With r2SCAN, we obtain for In8As (space group #139) an E_hull of 143 meV atom⁻¹.
With r2SCAN+rVV10, we obtain for the 197Au Mössbauer parameters of FrAg2AuS2 (space group #12) a quadrupole splitting (QS) at the Au site of -5.33 mm/s, a principal component of the electric field gradient at the gold site of -50.2 ×10²¹ V/m² and an Au-site field-gradient asymmetry parameter of 0.07.